Computed values

DFT (r2SCAN) run on Mg3Be4Te7 (C2) finished: D_calc = 4.41 g/cc, energy above the lowest-energy combination of other phases = 43 meV per atom, cohesion energy = 3.27 eV atom⁻¹
DFT (r2SCAN) run on Ag3 F8 Ta1 (I422, no. 97) finished: D_calc = 6.34 g/cc, energy above the lowest-energy combination of other phases = 37 meV per atom, cohesion energy = 4.29 eV atom⁻¹
DFT (r2SCAN) run on TiTc2 (Cmmm) finished: D_calc = 9.24 g/cc, cohesion energy = 6.15 eV atom⁻¹, N(E_F) = 0.461 per eV per atom
r2SCAN+rVV10 run on Cr8 Ga1 Te16 (P-4m2, no. 115) finished: D_calc = 6.26 g/cc, energy above the lowest-energy combination of other phases = 26 meV per atom, cohesion energy = 3.30 eV atom⁻¹, N(E_F) = 0.33 per eV per atom
r2SCAN+D4 run on S1 Se1 Ta6 (P4mm, no. 99) finished: D_calc = 13.66 g/cc, energy above the lowest-energy combination of other phases = 20 meV per atom, N(E_F) = 0.61 per eV per atom
DFT (r2SCAN) run on Hf2 O5 Pb1 (P2₁/c, no. 14) finished: D_calc = 9.69 g/cc, energy above the lowest-energy combination of other phases = 33 meV per atom, cohesion energy = 6.85 eV atom⁻¹
r2SCAN+rVV10 run on Sr4YBi2AlO12 (P21/c) finished: D_calc = 6.57 g/cc, energy above the lowest-energy combination of other phases = 27 meV per atom, cohesion energy = 5.38 eV atom⁻¹
r2SCAN+rVV10 run on Mo2 O11 V2 (Pmmn, no. 59) finished: D_calc = 4.25 g/cc, energy above the lowest-energy combination of other phases = 34 meV per atom, cohesion energy = 5.80 eV atom⁻¹
DFT (r2SCAN) run on Li1 N3 Si1 Ti1 (Cc, no. 9) finished: D_calc = 3.17 g/cc, energy above the lowest-energy combination of other phases = 107 meV per atom, cohesion energy = 5.58 eV atom⁻¹
r2SCAN+rVV10 run on Sc1 Te4 Zr1 (P2/m, no. 10) finished: D_calc = 5.86 g/cc, energy above the lowest-energy combination of other phases = 63 meV per atom, cohesion energy = 4.45 eV atom⁻¹, N(E_F) = 0.36 per eV per atom
DFT (r2SCAN) run on Mo1 Sn6 Ti11 (P-31m, no. 162) finished: D_calc = 6.80 g/cc, energy above the lowest-energy combination of other phases = 43 meV per atom, cohesion energy = 4.60 eV atom⁻¹, N(E_F) = 0.41 per eV per atom
DFT (r2SCAN) run on Ir1 K1 O6 Sr1 Ta1 (F-43m, no. 216) finished: D_calc = 7.95 g/cc, cohesion energy = 5.86 eV atom⁻¹, N(E_F) = 0.289 per eV per atom
r2SCAN+rVV10 run on Ag12 Al1 Cd5 Mo1 Se12 Sn5 Te12 (C2, no. 5) finished: D_calc = 5.87 g/cc, energy above the lowest-energy combination of other phases = 111 meV per atom, cohesion energy = 3.07 eV atom⁻¹
DFT (r2SCAN) run on Ga1 Ge1 Ni1 (R-3m, no. 166) finished: D_calc = 7.49 g/cc, energy above the lowest-energy combination of other phases = 40 meV per atom, cohesion energy = 4.05 eV atom⁻¹, N(E_F) = 0.32 per eV per atom
r2SCAN+rVV10 run on bismuth arsenide (R-3c, no. 167) finished: D_calc = 7.76 g/cc, energy above the lowest-energy combination of other phases = 99 meV per atom, cohesion energy = 2.75 eV atom⁻¹, N(E_F) = 0.12 per eV per atom
DFT (r2SCAN) run on Ir2 La5 O12 (C2/m, no. 12) finished: D_calc = 7.20 g/cc, energy above the lowest-energy combination of other phases = -24 meV per atom, cohesion energy = 6.39 eV atom⁻¹
hybrid DFT (HSE06) run on O32 Sb2 Sn23 Sr7 (P1, no. 1), no spin finished: D_calc = 5.61 g/cc
DFT (r2SCAN) run on Be3 Te4 Zn1 (P-43m, no. 215) finished: D_calc = 5.19 g/cc, energy above the lowest-energy combination of other phases = 17 meV per atom, cohesion energy = 3.22 eV atom⁻¹
r2SCAN+rVV10 run on Hf1 N6 Re2 (C2/c, no. 15) finished: D_calc = 7.64 g/cc, energy above the lowest-energy combination of other phases = 206 meV per atom, cohesion energy = 6.04 eV atom⁻¹
DFT (r2SCAN) run on Ga1 Ge2 Ni2 Zn1 (R3m, no. 160) finished: D_calc = 7.46 g/cc, cohesion energy = 3.77 eV atom⁻¹, N(E_F) = 0.359 per eV per atom
DFT (r2SCAN) run on C4 O7 Sc10 (P-1, no. 2) finished: D_calc = 3.96 g/cc, energy above the lowest-energy combination of other phases = 38 meV per atom, cohesion energy = 6.83 eV atom⁻¹
DFT (r2SCAN) run on Ge1 In1 O3 (P-31m, no. 162) finished: D_calc = 5.35 g/cc, energy above the lowest-energy combination of other phases = 84 meV per atom, cohesion energy = 4.60 eV atom⁻¹
DFT (r2SCAN) run on Br4 Ge1 I2 Zn1 (C2/c, no. 15) finished: D_calc = 3.53 g/cc, energy above the lowest-energy combination of other phases = 25 meV per atom, cohesion energy = 2.34 eV atom⁻¹
r2SCAN+rVV10 run on GaAlS3 (Cmc21) finished: D_calc = 3.28 g/cc, energy above the lowest-energy combination of other phases = 5 meV per atom, cohesion energy = 4.24 eV atom⁻¹